Computed values

Q: What does G0W0@r²SCAN give for Ni2ZnGe [Fm-3m]?
A: The hot-electron lifetime at 2 eV (G0W0) is 10.0 fs, the G0W0 electron inelastic mean free path at 2 eV is 6.4 nm, the G0W0 electron inelastic mean free path at 5 eV is 2.8 nm, the quasihole lifetime at 2 eV from one-shot GW is 3.6 fs and the hole IMFP at 2 eV (G0W0) is 0.5 nm.